[DFT (r2SCAN)] TlInSb4 in P6/mmm, SL with (m, n) = (2, 2): V/N = 28 Å³ per atom
[SevenNet-l3i5 (machine-learned potential)] Zr8NiPtAlGa in P422, SL with (m, n) = (1, 1): V/N = 20 Å³ per atom
[DFT (r2SCAN)] Lu2TaNbO8 in C2, SL with (m, n) = (1, 1): formation energy per atom = -3.5 eV/atom
[HSE12] Ba2SrMgS4 in P2/m: computed electronic band gap = 3.3 eV
[vdW-DF3-opt1] WC2 in R-3m: N(E) within ~0.4 eV of EF = 0.289 states/eV per atom
[DFT (r2SCAN)] Y6ZnCdN2 in P4/mmm, SL with (m, n) = (1, 1): N(E) within ~0.4 eV of EF = 0.873 states/eV per atom
[DFT (r2SCAN)] Zn2VS4 in I-4: computed electronic band gap = 0.0 eV
[DFT-PBEsol] Y2CuAgO4 in P-6m2, SL with (m, n) = (1, 1): V/N = 16 Å³ per atom
[r2SCAN+D3(BJ)] 1T-TaS2 in P-3m1: formation energy per atom = -1.3 eV/atom [measured: TaS2 (phase not stated): formation enthalpy = -354 kJ/mol (298.15 K)]
[TPSSh] NaCdInS3 in Cm: computed electronic band gap = 2.2 eV
[PET-OMat-S (machine-learned potential)] Ir3SiGe in P2/c, SL with (m, n) = (2, 2): formation energy per atom = -0.4 eV/atom
[DFT-PBEsol] TiMnCo4Sn2 in P4/mmm, 1 + 1 superlattice: formation energy per atom = -0.3 eV/atom
[DFT-PBEsol] YInN in P3m1, 4 + 4 superlattice: formation energy per atom = -0.6 eV/atom
[PET-OMat-S (machine-learned potential)] Zn4TeSSe2 in P2221, 2 + 2 superlattice: V/N = 24 Å³ per atom
[DFT-PBEsol] YLu in P-6m2, SL with (m, n) = (3, 3): V/N = 29 Å³ per atom
[DFT (r2SCAN)] Ag2ZnCdInGa in Pm, 2 + 2 superlattice (remark: doubtful: the cells may differ in a second way, such as a distortion that only some of them made, so their differences needn't come from the stated change): density ρ = 8.500 g/cm^3, ⟨dNN⟩ = 2.784 Å, average bond length from Zn to its 12 closest atoms = 2.933 Å, average bond length from Cd to its 12 closest atoms = 3.083 Å
[DFT-PBEsol] VAu2 in Immm: formation energy per atom = 0.0 eV/atom
[GW (G0W0@r2SCAN)] CuBSeS in I212121, SL with (m, n) = (1, 1): strong optical absorption onset E_onset at 10 μm⁻¹ = 3.292 eV, reflectance at 589 nm = 25.68 %, refractive index at a wavelength of 589 nm = 3.054, extinction coefficient at 589 nm = 0.000, refractive index at a wavelength of 193 nm = 2.455, extinction coefficient at 193 nm = 1.136
[PET-OMat-S (machine-learned potential)] MnWP2 in P63/mmc: modulus of rigidity (Hill average) = 112.3 GPa, polycrystalline Young's modulus (Hill) = 274.9 GPa, stiffness matrix element C11 = 241.7 GPa, stiffness matrix element C12 = 77.26 GPa, stiffness matrix element C13 = 137.4 GPa, stiffness matrix element C33 = 377.6 GPa
[hybrid DFT (HSE06)] La2PdPtGa2N2 in P-4m2, 1 + 1 superlattice: N(E) within ~0.4 eV of EF = 0.246 states/eV per atom
[DFT-PBEsol] Rb2TeSeS4 in P1: V/N = 30 Å³ per atom
[BEEF-vdW] ZrNb2Mn in P4/mmm: N(E) within ~0.4 eV of EF = 0.971 states/eV per atom
[DFT (r2SCAN)] BaGe2 in P-3m1: reflectance at 589 nm = 44.24 %, refractive index at a wavelength of 589 nm = 3.819, extinction coefficient at 589 nm = 2.043, refractive index at a wavelength of 193 nm = 0.745, extinction coefficient at 193 nm = 2.159
[HISS] Mg2LaSmCu4 in P-3m1, SL with (m, n) = (2, 2): computed electronic band gap = 0.0 eV